DFT results

- TlOsF6 (R-3m): r2SCAN meta-GGA density of states effective mass for electrons 18 m0, conduction band effective density of states N_c at 300 K 1.9e+21 cm^-3, energy of the next same-spin conduction band above the lowest conduction band 0.00 eV, hole effective mass m_h* 13 m0, density-of-states mass m_d* for holes 19 m0, effective density of states at the valence band edge at 300 K 2e+21 cm^-3